Calculations on Ti2VMoC4 in R3m with WC (remark: doubtful: it includes the strain energy of another functional's geometry) yield a ΔEf of -0.64 eV/atom. With r2SCAN+SOC, we obtain for YCuZnAl2 in I4mm a ΔEf of -0.49 eV/atom. Calculations on Ba2CrNbSO5 in I4mm with OFR2 (remark: not the ground state) yield a ΔEf of -2.54 eV/atom. Calculations on Pt10PbGe in P-1 with GGA-PBEsol yield a ΔEf of -0.07 eV/atom.